With r²SCAN, we obtain for a Fe-on-La substitution in hexagonal lanthana (net spin 5 μB at charge 0 and 4 μB at charge -1) a ΔQ (0/-1) of 5.06 amu^½ Å and a largest shift in atomic position between the relaxed 0 and -1 charge states of 0.81 Å.

Calculations on an Y-on-Sn substitution in cassiterite (tin dioxide) (net spin 1 μB at charge 0 and 0 μB at charge -1) with HSE06 yield a ΔQ (0/-1) of 3.26 amu^½ Å and a largest shift in atomic position between the relaxed 0 and -1 charge states of 0.16 Å.

With r²SCAN, we obtain for S on O's site next to a vacancy of Ga in β-Ga2O3 [C2/m] (on the Ga site with 4 O neighbours at a mean 1.84 Å and the O site with 3 Ga neighbours at a mean 1.87 Å, net spin 0 μB at charge +3 and 1 μB at charge +2) (remark: it has rearranged away from the named sites; the same atoms are lower as another defect; one charge is never the lowest (negative U)) a ΔQ (+3/+2) of 6.13 amu^½ Å and a largest shift in atomic position between the relaxed +3 and +2 charge states of 0.64 Å.

Calculations on Re at a substitutional site in diamond (carbon) (net spin 2 μB at charge +1 and 1 μB at charge 0) with DD-r²SCAN yield a ΔQ (+1/0) of 0.19 amu^½ Å and a largest shift in atomic position between the relaxed +1 and 0 charge states of 0.01 Å.

With HISS, we obtain for an Au-on-Zr substitution in monoclinic zirconium dioxide (net spin 1 μB at charge -2 and 0 μB at charge -3, in a metastable form at charge -3) a ΔQ (-2/-3) of 4.57 amu^½ Å and a largest shift in atomic position between the relaxed -2 and -3 charge states of 0.39 Å.

With HISS, we obtain for a complex of a P-on-C substitution and a Mg-on-Si substitution in 4H-silicon carbide (on the quasi-cubic site of C and the quasi-cubic site of Si, net spin 1 μB at charge 0 and 0 μB at charge -1) a ΔQ (0/-1) of 0.95 amu^½ Å and a largest shift in atomic position between the relaxed 0 and -1 charge states of 0.08 Å.

Calculations on F on O's site in theta-Al2O3 [C2/m] (on the O site with 3 Al neighbours at a mean 1.79 Å, net spin 0 μB at charge +1 and 1 μB at charge 0, in a metastable form at charge +1) with DD-r²SCAN (remark: one charge is never the lowest (negative U)) yield a ΔQ (+1/0) of 3.05 amu^½ Å and a largest shift in atomic position between the relaxed +1 and 0 charge states of 0.47 Å.

With HISS, we obtain for a complex of a Sn-on-Si substitution and a Ge-on-Si substitution in alpha-quartz silica (net spin 1 μB at charge -1 and 0 μB at charge -2) (remark: the same atoms are lower as another defect) a ΔQ (-1/-2) of 3.89 amu^½ Å and a largest shift in atomic position between the relaxed -1 and -2 charge states of 0.33 Å.